DFT results

substitutional W at the Ta site 3.3 Å below the Si-terminated TaSi2(10-12) surface
functional: rev-vdW-DF2
remark: this method missed its lab check on pure metals
reaction energy ΔE for host + W(s) → W-substituted host + Ta(s): 0.58 eV
E_segr from a like site at 4.2 Å depth to this site (negative if exothermic): -0.02 eV

Ge(100)-(2×1), with one Cl on each dimer atom, etch step (*Ge)GeCl3 + *Ge-Cl → *Ge-*Ge + GeCl4(g), where the two that stay were already bonded before the step (GeCl4 leaving, with a neighbour's Cl; once the site has reacted with 2 Cl2), 1.28 nm² cell
functional: r2SCAN+rVV10
remark: this method missed its lab check on desorption; includes a rearrangement after desorption; includes the strain of a crowded layer
desorption energy (E_des) of the gas-phase product: -0.11 eV